First-principles data

Calculations on C_O near the a-HfO₂/a-In₃GaZn₂O₈ interface (2.5 angstroms inside the In₃GaZn₂O₈ (amorphous) from interface 1) with HISS (remark: one site in one model; shallow levels aren't counted; includes a wider rearrangement of the stack; its depth differs with its charge) yield a q(EF = E_VBM), a-In₃GaZn₂O₈ of 6 e and a stable charge state with the Fermi level at the conduction band minimum of a-In₃GaZn₂O₈ of 2 e.